r²SCAN run on (010)-oriented CoMoTi surface (Ima2), 5.8 Å film finished: surface energy σ = 2.85 J/m^2
GGA-PBEsol run on NiK2F4 (Fmmm) finished: unit-cell edge length a = 5.637 Å, unit-cell parameter b = 5.638 Å, c = 12.94 Å
r²SCAN run on (100)-oriented SnTiSr2O6 surface (P4/mbm), 11.3 Å film finished: conduction band minimum below the vacuum level = 3.58 eV
GGA-PBE run on (001)-oriented B20 MnGe surface, 7.1 Å film finished: WF = 4.35 eV
r²SCAN run on TaVO5 (P21/m), (010) surface, 3.7 Å film finished: conduction band minimum below the vacuum level = 5.03 eV
revPBE+D3(BJ) run on Ba2AgSb (Fm-3m), (110) surface, 14.8 Å film (remark: doubtful: it includes the strain energy of another functional's geometry) finished: surface energy σ = 0.68 J/m^2
r2SCAN+D3(BJ) run on ZrHf2S2Se4 (Cm), freestanding sheet, 1 layer finished: conduction band minimum below the vacuum level = 5.00 eV
AM05 run on VNbIr2O8 (Pmmm) finished: electronic DOS in a window of about ±0.4 eV centered on the Fermi energy = 0.439 states/eV per atom, spin polarisation of the electronic states near the Fermi level = 25.58 %, largest on-site spin moment = 0.791 μB
MACE-MPA-0 (machine-learned potential) run on Ca8SCl15 (Cm), middle pair (remark: doubtful: it includes the strain energy of another functional's geometry) finished: pair interaction energy (negative = attractive) = -0.903 eV
r²SCAN run on Al4BAs5 (Cm), Ti substituting for Al (site 3 of 4), 1 in 12 finished: unit-cell edge length a = 6.769 Å, unit-cell parameter b = 3.908 Å, c = 16.27 Å, average distance from the dopant site to its 4 nearest neighbors = 2.480 Å, ΔV_atom/V_atom = 0.822 %
GGA-PBE run on AlGa3N3P (P3m1) finished: electronic DOS in a window of about ±0.4 eV centered on the Fermi energy = 0.064 states/eV per atom
r²SCAN run on (100)-oriented ZrHfN surface (Cmmm), 3.7 Å film finished: avg. NN distance rNN = 2.193 Å, slab thickness between the outermost nuclei = 2.808 Å, shortest nearest-neighbor distance = 2.157 Å